uranium platinum boride UPt$_4$B (P6/mmm, #191) | TM | density of states within about 0.4 eV of the Fermi level 0.867 states/eV per atom | spin polarisation near the Fermi level 58.92 % | largest spin moment on one atom 2.169 μB
Zr$_6$Al$_2$BC (R$\bar{3}$m, #166) | r²SCAN | density of states within about 0.4 eV of the Fermi level 0.457 states/eV per atom
Co-Pt-Ni compound CoPt$_6$Ni$_5$ (Cmmm, #65) | r²SCAN | density of states within about 0.4 eV of the Fermi level 0.987 states/eV per atom | spin polarisation near the Fermi level -59.73 % | largest spin moment on one atom 2.220 μB
MoAsP (Pca2$_1$, #29), +2% equibiaxial strain in (001) | MS0 | density of states within about 0.4 eV of the Fermi level 0.236 states/eV per atom
Sn$_4$Zn$_2$S$_3$Se$_3$ (C2/m, #12), under 3 GPa pressure | SOGGA | density of states within about 0.4 eV of the Fermi level 0.172 states/eV per atom
FeSnPb (Ima2), spins alternating (110) planes | r²SCAN | density of states within about 0.4 eV of the Fermi level 0.670 states/eV per atom | largest spin moment on one atom 2.851 μB | energy relative to the ferromagnetic start 167.0 meV per Fe atom
CoNiSi4 (Pmmn), -3% biaxial strain in the (100) plane | r²SCAN | density of states within about 0.4 eV of the Fermi level 0.176 states/eV per atom | energy relative to the unstrained cell 27.57 meV/atom | mean in-plane stress, positive in tension -12.53 GPa
hafnium zirconium vanadium sulfide HfZr$_2$VS$_8$ (C222, #21) | WC | density of states within about 0.4 eV of the Fermi level 0.396 states/eV per atom | spin polarisation near the Fermi level 67.42 % | largest spin moment on one atom 1.226 μB
Y$_4$SnPTe$_2$ (Imma, #74) | LDA | density of states within about 0.4 eV of the Fermi level 0.297 states/eV per atom
ζ-Mn$_2$N | optB88-vdW | density of states within about 0.4 eV of the Fermi level 0.836 states/eV per atom | spin polarisation near the Fermi level 5.72 % | largest spin moment on one atom 2.073 μB [measured: ordered moment = 1.6 μB (orthorhombic, for Mn, 120 K)]
Au-Ag-Sn compound Au$_{15}$AgSn$_4$ (P4/mmm, #123), in the unit cell of Pd$_{15}$AgSn$_4$ | HSE | density of states within about 0.4 eV of the Fermi level 0.262 states/eV per atom
Pd10InHgSe2 (I4/mmm), +2% biaxial strain in the (001) plane | r²SCAN | density of states within about 0.4 eV of the Fermi level 0.355 states/eV per atom
Ag$_2$CrSe$_2$F (Pmmn, #59), ferromagnetically ordered | AM05 | density of states within about 0.4 eV of the Fermi level 0.198 states/eV per atom | spin polarisation near the Fermi level 79.79 % | largest spin moment on one atom 3.082 μB
BaSrNi$_2$Rh$_4$In$_8$ (P2/m, #10), in the unit cell of BaSrIr$_2$Rh$_4$In$_8$ | r²SCAN | density of states within about 0.4 eV of the Fermi level 0.536 states/eV per atom
Nb-Co-Ni-Al compound NbCoNiAl (P4$_2$/mmc, #131) | r²SCAN | density of states within about 0.4 eV of the Fermi level 0.497 states/eV per atom | spin polarisation near the Fermi level -23.94 %
iridium tin germanide Ir$_6$SnGe (P4/nbm, #125) | GGA-PBEsol | density of states within about 0.4 eV of the Fermi level 0.674 states/eV per atom | energy relative to the I-42m order -7.732 meV/atom
Nb-Ag-Au compound Nb$_{16}$AgAu (C2/m, #12) | HSE | density of states within about 0.4 eV of the Fermi level 0.756 states/eV per atom
Mo₃RuIrPt (Amm2) | LDA | density of states within about 0.4 eV of the Fermi level 0.798 states/eV per atom
Sc$_4$NiPt$_3$Cu$_4$Sn$_4$ (P$\bar{4}$3m, #215), +3% equibiaxial strain in (001) | LDA | density of states within about 0.4 eV of the Fermi level 0.366 states/eV per atom
spinel MgTi$_2$O$_4$ | LDA | density of states within about 0.4 eV of the Fermi level 0.580 states/eV per atom
PtPd2Al (Fmmm) | TM | density of states within about 0.4 eV of the Fermi level 0.592 states/eV per atom
PdSiTe (Pca2$_1$, #29), +3% equibiaxial strain in (100) | HSE (remark: doubtful: the average over energy may be far from the value at the Fermi level itself, and can even change the other way) | density of states within about 0.4 eV of the Fermi level 0.151 states/eV per atom
Ti-Cu-Ni compound Ti$_5$CuNi$_2$ (I4/mmm, #139) | HSE | density of states within about 0.4 eV of the Fermi level 1.094 states/eV per atom
Nb-Co-Al compound Nb$_2$CoAl$_4$ (Cm, #8), ferromagnetic (010) planes stacked antiferromagnetically | r2SCAN+rVV10 | density of states within about 0.4 eV of the Fermi level 0.409 states/eV per atom | largest spin moment on one atom 1.412 μB